Calculated properties

r2SCAN+rVV10 predicts that strontium yttrium sulfide (SrY₂S₄) (space group Cmcm) has a mean atomic volume of 24.5 Å3/atom.
r2SCAN gives Pr₆N₃S₄Br (space group Pnma) a B/G of 1.97, a speed of longitudinal sound waves of 4.78 km/s, a vt of 2.63 km/s, an average speed of sound of 2.93 km/s, a ΘD of 306 K and a theoretical minimum κL of 0.69 W/(m·K).
r2SCAN gives NbCoNiZn (space group F-43m) a formation energy of -0.22 eV per atom.
r2SCAN gives titanium molybdenum silicide (Ti₂MoSi) (space group P4/mmm) (remark: metallic, and in good metals electrons carry most of the heat) a B/G of 1.92, a speed of longitudinal sound waves of 7.00 km/s, a vt of 3.88 km/s, an average speed of sound of 4.33 km/s, a ΘD of 523 K and a theoretical minimum κL of 1.4 W/(m·K).